DFT results

Calculations on an O atom (of a hydroxyl; neighbours Zn at 1.93 Å (which has 4 O), In at 2.13 Å (6 O), Zn at 2.17 Å (5 O); H at 0.979 Å; 0.98 Å from the defect) at interstitial H (charge +1; as a hydroxyl; nearest metals Zn at 2.2 Å, Zn at 2.4 Å, In at 2.5 Å, Ga at 2.7 Å and Ga at 2.8 Å) in InGaZnO<sub>4</sub> in the amorphous phase with LAK with a full core hole on r2SCAN geometries (remark: such values missed their lab check; a learned potential made the glass) yield an O K-edge onset energy relative to that of the same atom in the defect-free cell of 1.65 eV and a change in oxygen K-edge X-ray absorption centroid energy from that of the same atom without the defect of 0.85 eV.
With LAK with a full core hole on r2SCAN geometries, we obtain for an O atom (of a hydroxyl; neighbours Ga at 2.15 Å (which has 5 O), In at 2.16 Å (5 O); H at 0.967 Å; 0.97 Å from the defect) at interstitial H (charge +1; as a hydroxyl; nearest metals Ga at 2.6 Å, In at 2.6 Å, In at 2.6 Å, In at 3.0 Å and Zn at 3.2 Å) in amorphous In-Ga-Zn oxide (In:Ga:Zn = 3:1:1) (remark: such values missed their lab check; a learned potential made the glass) an O K-edge onset energy relative to that of the same atom in the defect-free cell of 1.12 eV and a change in oxygen K-edge X-ray absorption centroid energy from that of the same atom without the defect of 0.63 eV.
Calculations on an O atom (neighbours In at 2.11 Å (which has 4 O), In at 2.19 Å (6 O), In at 2.27 Å (6 O), In at 2.45 Å (5 O); 2.59 Å from the defect) at an O vacancy (charge +2; the missing O was bonded to 3 In; nearest metals In at 2.3 Å, In at 2.5 Å, In at 2.6 Å, In at 2.6 Å and Ga at 3.5 Å) in a-InGaO (In:Ga = 3:1) with r2SCAN with a full core hole (remark: such values missed their lab check; a learned potential made the glass) yield an O K-edge onset energy relative to that of the same atom in the defect-free cell of -0.65 eV and a change in oxygen K-edge X-ray absorption centroid energy from that of the same atom without the defect of -0.34 eV.
Calculations on an O atom (of a hydroxyl; neighbours Zn at 1.97 Å (which has 5 O), In at 2.25 Å (6 O); H at 0.983 Å; 0.98 Å from the defect) at interstitial H (charge +1; as a hydroxyl; nearest metals Ga at 2.3 Å, Zn at 2.5 Å, In at 2.5 Å, Ga at 2.6 Å and Zn at 2.9 Å) in amorphous InGaZnO_x (In/Ga/Zn molar ratio 2/1/2) with r2SCAN with half a core hole (remark: such values missed their lab check; a learned potential made the glass) yield an O K-edge onset energy relative to that of the same atom in the defect-free cell of 1.84 eV and a change in oxygen K-edge X-ray absorption centroid energy from that of the same atom without the defect of 1.34 eV.
Calculations on an O atom (neighbours Ga at 1.86 Å (which has 4 O), Ga at 1.98 Å (4 O), Zn at 2.06 Å (4 O), Zn at 2.08 Å (4 O); 3.01 Å from the defect) at an O vacancy (charge 0; the missing O was bonded to 2 Ga and 1 Zn; nearest metals Ga at 1.3 Å, Ga at 1.7 Å, Zn at 2.3 Å, Ga at 3.1 Å and Zn at 3.1 Å) in amorphous InGaZnO_x (In/Ga/Zn molar ratio 1/3/6) with r2SCAN with a full core hole (remark: such values missed their lab check; a learned potential made the glass) yield an O K-edge onset energy relative to that of the same atom in the defect-free cell of 0.16 eV and a change in oxygen K-edge X-ray absorption centroid energy from that of the same atom without the defect of -0.04 eV.
Calculations on an O atom (of a hydroxyl; neighbours Zn at 2.08 Å (which has 4 O), Zn at 2.08 Å (4 O), Zn at 2.23 Å (4 O); H at 0.971 Å; 0.97 Å from the defect) at interstitial H (charge +1; as a hydroxyl; nearest metals Zn at 2.5 Å, Zn at 2.6 Å, Zn at 2.6 Å, Zn at 2.7 Å and Zn at 2.7 Å) in a-InZnO (In:Zn = 1:1) with r2SCAN with a full core hole (remark: such values missed their lab check; a learned potential made the glass; the structure isn't a minimum in HSE06; includes a lasting rearrangement of the glass) yield an O K-edge onset energy relative to that of the same atom in the defect-free cell of 2.02 eV and a change in oxygen K-edge X-ray absorption centroid energy from that of the same atom without the defect of 0.75 eV.
Calculations on an O atom (neighbours Zn at 1.94 Å (which has 5 O), In at 2.04 Å (6 O), In at 2.18 Å (4 O); 3.98 Å from the defect) at an O vacancy (charge 0; the missing O was bonded to 2 In, 1 Ga and 1 Zn; nearest metals Ga at 1.6 Å, In at 1.8 Å, Zn at 2.3 Å, In at 2.7 Å and In at 3.5 Å) in amorphous InGaZnO_x (In/Ga/Zn molar ratio 5/1/6) with r2SCAN with a full core hole (remark: such values missed their lab check; a learned potential made the glass) yield an O K-edge onset energy relative to that of the same atom in the defect-free cell of -0.17 eV and a change in oxygen K-edge X-ray absorption centroid energy from that of the same atom without the defect of 0.06 eV.
Calculations on an O atom (neighbours Ga at 1.95 Å (which has 5 O), In at 2.05 Å (5 O), In at 2.15 Å (6 O), In at 2.35 Å (4 O); 2.9 Å from the defect) at an O vacancy (charge 0; the missing O was bonded to 3 In and 1 Zn; nearest metals Zn at 1.6 Å, In at 1.9 Å, In at 2.5 Å, In at 2.9 Å and In at 3.1 Å) in amorphous In-Ga-Zn oxide (In:Ga:Zn = 3:1:2) with LAK with a full core hole on r2SCAN geometries (remark: such values missed their lab check; a learned potential made the glass; it may ionize in a larger cell) yield an O K-edge onset energy relative to that of the same atom in the defect-free cell of -0.06 eV and a change in oxygen K-edge X-ray absorption centroid energy from that of the same atom without the defect of 0.07 eV.
Calculations on an O atom (of a hydroxyl; neighbours Zn at 2.08 Å (which has 4 O), In at 2.17 Å (5 O), In at 2.31 Å (5 O); H at 1.009 Å; 1.01 Å from the defect) at interstitial H (charge +1; as a hydroxyl; nearest metals Zn at 2.4 Å, In at 2.5 Å, In at 2.6 Å, In at 2.7 Å and In at 2.7 Å) in amorphous In-Ga-Zn oxide (In:Ga:Zn = 4:1:1) with r2SCAN with half a core hole (remark: such values missed their lab check; a learned potential made the glass) yield an O K-edge onset energy relative to that of the same atom in the defect-free cell of 1.34 eV and a change in oxygen K-edge X-ray absorption centroid energy from that of the same atom without the defect of 1.66 eV.
With LAK with a full core hole on r2SCAN geometries, we obtain for the O atom (of those within 4 Å) whose 1s level changes most at an O vacancy (charge 0) in amorphous In-Ga-Zn oxide (In:Ga:Zn = 2:1:1) (remark: such values missed their lab check; a learned potential made the glass; some sites may ionize in a larger cell; some sites include a lasting rearrangement of the glass) an O K-edge XAS onset shift vs. the same atom without the defect (mean of 16 sites) of -0.31 eV, an O K-edge absorption onset shift relative to the same atom without the defect, minimum over 16 sites of -1.19 eV, an O K-edge XANES onset shift vs. the same atom without the defect (max of 16 sites) of 0.25 eV, a standard deviation (1σ) of the O K-edge absorption onset shift over 16 sites of 0.34 eV, a mean change in the oxygen K-edge X-ray absorption onset energy of the same atom on introducing the defect (3 sites coordinated to 2 In and 1 Ga) of -0.35 eV and a mean change in the oxygen K-edge X-ray absorption onset energy of the same atom on introducing the defect (4 sites coordinated to 2 In and 1 Zn) of -0.66 eV.
Calculations on an O atom (neighbours Ga at 1.85 Å (which has 4 O), In at 2.06 Å (4 O), In at 2.14 Å (5 O); 2.52 Å from the defect) at an O vacancy (charge 0; the missing O was bonded to 4 In; nearest metals In at 1.8 Å, In at 2.2 Å, In at 2.3 Å, In at 2.5 Å and In at 3.7 Å) in amorphous InGaZnO_x (In/Ga/Zn molar ratio 5/1/3) with r2SCAN with a full core hole (remark: such values missed their lab check; a learned potential made the glass) yield an O K-edge onset energy relative to that of the same atom in the defect-free cell of -0.31 eV and a change in oxygen K-edge X-ray absorption centroid energy from that of the same atom without the defect of -0.28 eV.
Calculations on an O atom (neighbours Ga at 1.85 Å (which has 4 O), Ga at 1.88 Å (3 O), Zn at 2.01 Å (5 O); 2.78 Å from the defect) at an O vacancy (charge 0; the missing O was bonded to 1 In, 1 Ga and 1 Zn; nearest metals Ga at 1.4 Å, In at 1.8 Å, Zn at 2.5 Å, In at 3.5 Å and In at 3.5 Å) in amorphous InGaZnO_x (In/Ga/Zn molar ratio 1/1/4) with LAK with a full core hole on r2SCAN geometries (remark: such values missed their lab check; a learned potential made the glass) yield an O K-edge onset energy relative to that of the same atom in the defect-free cell of -0.25 eV and a change in oxygen K-edge X-ray absorption centroid energy from that of the same atom without the defect of -0.15 eV.